| Compound | Space group | Case | Theory | Remark | Result |
|---|---|---|---|---|---|
| bare buckled-dimer Si(100)-p(2×2) + H (8.5 nm⁻²) | - | recoil ejection of SiH2 from the surface, SiH2 with 2 Si-Si bonds to the surface given a translational kick straight out along the normal, its Si starting 1.28 Å under the highest atom, in a 1.18 nm² cell at 0 K | RPBE on r2SCAN geometries | the same calculation in r2SCAN missed its lab check on differences between elements' cohesive energies | frozen-geometry removal energy E_rem of neutral SiH2 4.37 eV |
| amorphous oxide with a metal composition of In:Ga:Zn = 1:1:2 | - | Ga atom (neighbours O at 1.87, 1.89, 1.91 and 2.17 Å; H at 1.69 Å; nearest metal Zn at 2.93 Å; 1.69 Å from the defect) at an O vacancy with one H 2.4 Å away (charge -1; as H on metal; the missing O was bonded to 1 In, 1 Ga and 2 Zn; the metals nearest to the vacant site are Zn at 1.5 Å, Zn at 1.6 Å, In at 2.0 Å, Ga at 3.0 Å and Ga at 3.6 Å) | DFT (r2SCAN) | such values missed their lab check; a learned potential made the glass; it may ionize in a larger cell; metals trap two of the electrons, and in HSE06 such forms are almost never as stable as charge +1; includes a lasting rearrangement of the glass | ⁷¹Ga quadrupole coupling C_Q (eQV_zz/h) 15.4 MHz; quadrupolar asymmetry parameter η_Q 0.57 |
| α-cristobalite SiO2(101) with 4.9 NH2 per nm² | - | etch step (*O)3SiF + HF(g) → (*O)2SiF2 + *OH (HF breaking the Si-O back bond), 1.63 nm² cell | RPBE//r2SCAN+rVV10 | r2SCAN+rVV10 missed its lab check on barriers; the surface is metastable, as it has a lower form | ΔE‡ relative to the adsorbed reactants 1.59 eV; ΔE_TS vs. isolated reactants 1.16 eV; reverse activation barrier 0.65 eV |
| Hf(NH2)F* → Hf(NH)F* + H* on Hf/N-terminated HfN(100) | - | - | RPBE//rev-vdW-DF2 | the barrier may be too low, as DFT didn't follow the whole path | barrier height from the adsorbed reactant to the transition state 0.89 eV |
| aminated monoclinic HfO2(001) covered with bridging NH2 (3.8 per nm²) and bridging OH (3.8 per nm²) | - | those unreacted N-H bonds that were held in place (4 per cell) around the step N-H* + MoO2Cl2 → N-MoO2Cl* + HCl, 1.1 nm² per periodic cell | finite-field PBEsol | not checked against measurements; the product may have lower forms; each bond is taken as a local mode | total IR intensity of their stretching modes after the reaction step (electric field normal to the surface) 11 km/mol |
| H/4H-SiC(0001) at a coverage of one H on every surface Si site | - | etch step (*C)3Si• + CF4(g) → (*C)3SiF + CF3(g) (the dangling bond taking F from CF4), A_cell = 0.98 nm² | r2SCAN+rVV10 | on the hexagonally stacked one of this polytype's two terraces | highest occupied level of the slab relative to the vacuum level before reaction -5.37 eV; position of the slab's lowest empty level prior to reaction, with the vacuum level set to zero -3.63 eV; change in outward dipole moment per cell from the initial surface to the transition state 0.11 e Å |
| elementary step SiH3N(CH3)2* → N(CH3)2* + SiH3* over the Si termination of Mo3Si(110) in the presence of preadsorbed iodine (5.9 atoms/nm²) | - | slab cell with a surface area of 1.35 nm² | r2SCAN+rVV10//rev-vdW-DF2 | the same calculation in rev-vdW-DF2 missed its lab check on clean surfaces' barriers; the layer rearranges into a higher form than its reference, and a lower one may exist | barrier height from the adsorbed reactant to the transition state 2.40 eV; E_TS − E(gas-phase reactant) 1.99 eV |
| a Si dangling bond (backed by three Si) near the interface of HfSiO4 on Si(001) | - | 0.6 Å into the Si from interface 1, the upper (001) face of Si against HfSiO4, total charge 0, reaction: Si• + HCl → Si-Cl + H | hybrid DFT (HSE06) | one path at one site in one model; not checked against measurements | reaction energy at infinite separation of reactants and products 1.19 eV |
| bare (110)-oriented molybdenum surface | - | surface Mo atom (bonded to 10 Mo, and to 2 C of the adsorbate; 0.1 Å above the adsorbate-free surface's top heavy atom; one of 2 alike) beside intact adsorbed (benzene)(1,3-cyclohexadiene)ruthenium, coverage = 0.89/nm2 | PBEsol ΔSCF on r2SCAN+rVV10 geometries | its lab check passed, but had no case like this; partly dissociated, with a bond stretched by over 18% | BE(Mo 3d5/2) relative to the Fermi edge with single-line experimental calibration 227.67 eV; XPS chemical shift of Mo 3d5/2 from the substrate component -0.23 eV |
| HfZrO4 | Pc | W on Hf's site next to a vacancy of O, polar orthorhombic phase, Hf and Zr in alternate (001) planes, charge -1, spin 1/2, on the O site with 1 Hf and 2 Zr at a mean 2.11 Å, about C1 symmetry, nucleus: O with 1 Hf at 2.06 Å, 1 W at 2.06 Å and 1 Zr at 2.26 Å, 2.06 Å from the atom with the most spin | DD-PBE0 on HSE06 geometries | this charge is never the stable one; the ground state is unsure; the sign means little, as η is near 1 | ¹⁷O quadrupolar coupling constant C_Q -3.05 MHz |
| Si-Sn bond oxidation in an aqueous medium with H2O2 as the oxidizing agent (SiGeSn represented by a SiH2(OH)-SnH3 cluster) | - | stepwise oxidation mechanism, 3 additional explicit waters, etchant concentration 1 mol/L | LC-ωPBE-D3(BJ)/SMD//B3LYP-D4 | this method missed its lab check; in ωB97M-V/SMD it lies below a neighboring minimum, so is no barrier from that side | ΔG‡(TS1) relative to separated reactants (Si–O formation + 2 H transfers, 25 °C) 70.6 kJ/mol; free energy at 25 °C of the second activated complex (2 hydrogen transfers) relative to the sum of the individual reactant free energies 70.0 kJ/mol |
| monoclinic zirconium(IV) oxide | P21/c, no. 14 | defect pair of C substituting for O and Y substituting for Zr, lowest-energy structure taken separately for each charge | DFT (r2SCAN) | not checked against measurements | trace of the relaxation volume tensor for q = +2, E_F at the VBM 2.4 Å^3; relaxation volume ΔV_rel of the +2 charge state, Fermi energy at the conduction band edge 2.7 Å^3 |
| Al2O3/As-terminated In0.5Ga0.5As(001) | - | As atom (bonded to 1 Al at 2.42 Å, 1 Ga at 2.45 Å and 1 In at 2.62 Å; 4.9 Å from the defect's centre; 0.7 Å into the In0.5Ga0.5As from the interface) at an O vacancy (charge 0; 1.0 Å into the amorphous Al2O3 from the interface) in a stack | hybrid DFT (HSE06) | one small model of the interface; the alloy is an ordered stand-in; includes a wider rearrangement of the stack | ground-state intrinsic atomic orbital (IAO) charge on the arsenic atom -0.34 e |
| pristine β-Si3N4(0001) | - | Al atom (bonded to 3 N of the surface) of reacted AlEt3 (split into Al (on N) and 3 × C2H5 (on Si)), coverage = 0.67/nm2 | HSE06 ΔSCF on r2SCAN+rVV10 geometries | its lab check passed, but had no case like this; the surface is metastable, as it has a lower form; its calibration, in a metal, may not carry over; other products may be lower | BE(Al 2p3/2) relative to E_vac of the surface prior to adsorption (single-line experimental calibration) 80.26 eV |
| reaction Co(iPr-amd)2* → Co(CH3CH(CH3)NC(CH3)NC(CH3)CH3)(iPr-amd)* + H* on Co/Si-terminated CoSi(100) precovered with 5.1 Cl per nm² | - | 1.56 nm² cell, iPr-amd: N,N'-diisopropylacetamidinate | rev-vdW-DF2 | this method missed its lab check on clean surfaces' barriers; any barrier to entering the layer is left out | E_TS − E(gas-phase reactant) -0.66 eV |
| In2O3 in the amorphous state | - | In atom (with a share of the trapped electrons; neighbours O at 2.14, 2.17, 2.19, 2.21 and 2.32 Å; nearest metal In at 3.00 Å; 2.94 Å from the defect) at interstitial H (charge -1; as a hydroxyl; nearest metals In at 2.3 Å, In at 2.6 Å, In at 2.7 Å, In at 2.9 Å and In at 3.0 Å) | HSE06 ΔSCF on r2SCAN geometries | not checked against measurements; a learned potential made the glass; metals trap two of the electrons, and in HSE06 such forms are almost never as stable as charge +1; includes a lasting rearrangement of the glass; without the cell's charged background, about 0.2 eV higher per unit of positive charge | In 3d core-level shift (CLS) from the mean In binding energy in the pristine film 0.02 eV |
| the reaction Rh(EtCp)(CO)2* + O* → Rh(CO)2* + cyclo[C(CH2CH3)(O)CHCHCHCH]* on Rh(111) precovered with 7.6 O per nm² | - | 1.57 nm² cell | harmonic transition-state theory on rev-vdW-DF2 | this method missed its lab check on clean surfaces' barriers; the layer rearranges into a higher form than its reference, and a lower one may exist; the layer has a lower arrangement that the search missed; the barrier may be too high, as the path starts above the reactants' lowest state; the search may have missed a lower arrangement of the layer; the path may rise further; the barrier may be too low, as DFT didn't follow the whole path; a lower path may have been missed; only an estimate, as no saddle converged; may be too fast, as any rise to the separated fragments isn't counted | log10(k_f/s⁻¹) at 200 °C, per site at unit coverages -18.6; log10(k_f/s⁻¹) at 300 °C, per site at unit coverages -13.3; log10(k_f/s⁻¹) at 400 °C, per site at unit coverages -9.5 |
| reactant adduct in the vapor-phase protolysis step VOCl3 + N2H4 → VO(NH2NH)Cl2 + HCl | - | S = 0 | ωB97M-V//ωB97X-D3(BJ) | not checked against measurements | enthalpy minus the summed enthalpies of the isolated reactants, all at 298 K -70.3 kJ/mol |
| Ruddlesden-Popper form of Sr4Zr3O10 | - | (001) thin film, -2% in-plane biaxial strain, P21/c, ideal Ruddlesden-Popper setting with a ≤ b | PBEsol on r2SCAN+rVV10 geometries | not checked against measurements; the Ruddlesden-Popper cell can't hold tilts that may lower it | average strontium Born charge along a 2.42 e; mean Born effective charge Z*_bb of Sr 2.42 e; mean Z*_cc(Sr) 2.66 e; average zirconium Born charge along a 5.95 e; mean Born effective charge Z*_bb of Zr 5.95 e; mean Z*_cc(Zr) 5.39 e |
| a single Al adatom on Mg(0001) | - | - | DFT (PBEsol) | the same calculation in r2SCAN+rVV10 missed its lab check on metal adatoms | E_b of the adatom relative to the free atom (negative = bound) -2.298 eV |
| hydroxylated α-Al2O3(0001), with 15.3 bridging OH per nm² | - | reaction O-AlMe(OiPr)* + N2O → O-Al(OMe)(OiPr)* + N2 (oxidant's insertion; following O-H* + AlMe2(OiPr) → O-AlMe(OiPr)* + CH4; the grafted Al is bonded to one O and one OH of the surface), A_cell = 1.37 nm² | r2SCAN+rVV10 | - | highest occupied level of the slab relative to the vacuum level before the reaction -5.76 eV; slab ε_LUMO referenced to the vacuum level (before reaction) -0.89 eV; change in outward dipole moment per cell from the initial surface to the transition state -0.03 e Å |
| rhombohedral Al-Mo compound Al5Mo | R-3c, no. 167 | defect pair of a C interstitial and an Al vacancy defect, vacancy on the 18e Al site, in a hole beside the vacant site | RPBE + defect scattering theory | not checked against measurements | direction-averaged residual resistivity per atomic percent in the dilute limit 42.9 μΩ cm per at.% |
| antipolar orthorhombic (Pbca) HfO2 with Y on 6.25% of the cation sites and V on 6.25% of the cation sites | - | stress-free, one quasi-random Hf28Y2V2O64 cell | DFT (PBEsol) | not checked against measurements | pseudocubic short-axis length 4.987 angstrom; intermediate pseudocubic lattice parameter 5.048 angstrom; max(a_pc, b_pc, c_pc) 5.209 angstrom |
| CH3CH2OH* → CH3CH2O* + H* on Ru(0001) precovered with 1.3 hfac nm⁻² | - | 1.59 nm² cell, hfac: hexafluoroacetylacetonate | harmonic transition-state theory on optB88-vdW//rev-vdW-DF2 | the same calculation in rev-vdW-DF2 missed its lab check on clean surfaces' barriers; the barrier may be too high, as the path starts above the reactants' lowest state; any barrier to entering the layer is left out | log₁₀ of the reaction probability per gas-surface collision at 300 °C, without blocking by the layer -0.7 |